Calculated properties

AlMoO₃(PO₄) (space group P2₁) by r²SCAN+rVV10 → magnetic moment per atom 0.00 μ_B/atom
YZrAsS₅ (space group P2₁2₁2₁) by r²SCAN+rVV10 → magnetic moment per atom 0.00 μ_B/atom
Zn₃MnVN₄ (space group C2) by DFT-r2SCAN (remark: the magnetic order is undecided) → magnetic moment per atom 0.00 μ_B/atom
Er2Mn3Rh4B6 (space group R-3m) by DFT-r2SCAN (remark: 4f moments left out) → magnetic moment per atom 0.00 μ_B/atom
Cu₃AuTe₂ (space group I4₁32) by r²SCAN+rVV10 → magnetic moment per atom 0.00 μ_B/atom
Mn₄Ga₅Al₄Si₂ (space group P1̄) by DFT-r2SCAN → magnetic moment per atom 0.00 μ_B/atom
RhGa₃P₂ (space group Cm) by r²SCAN+rVV10 → magnetic moment per atom 0.00 μ_B/atom
Pd9Pt6Cu17 (space group Fm-3m) by DFT-r2SCAN → magnetic moment per atom 0.00 μ_B/atom
Fe5ZrO8 (space group R3m) by DFT-r2SCAN → magnetic moment per atom 0.86 μ_B/atom
monoclinic CaSi₂O₅ by DFT-r2SCAN → magnetic moment per atom 0.00 μ_B/atom
Zr₂AgSi (space group P4/n) by DFT-r2SCAN (remark: the magnetic order is undecided) → magnetic moment per atom 0.06 μ_B/atom
Sc₄PdPt (space group Pmc2₁) by DFT-r2SCAN → magnetic moment per atom 0.00 μ_B/atom